Calculated properties

Formula & System & Theory & Remark & IAO partial charge on Zr in the ground state [e] \\
\hline
o-Hf$_{0.5}$Zr$_{0.5}$O$_{2}$(100)/a-SiO$_{2}$ heterostructure & Zr atom (bonded to 1 N at 2.02 Å and 7 O at 2.12 to 2.54 Å; bonded to the added N; 1.4 Å into the orthorhombic Hf0.5Zr0.5O2 from the interface) at an O vacancy with added N (charge +1; 0.6 Å into the orthorhombic Hf0.5Zr0.5O2 from the interface) in a stack & HSE06 & one small model of the interface; the alloy is an ordered stand-in; includes a wider rearrangement of the stack & 1.54 \\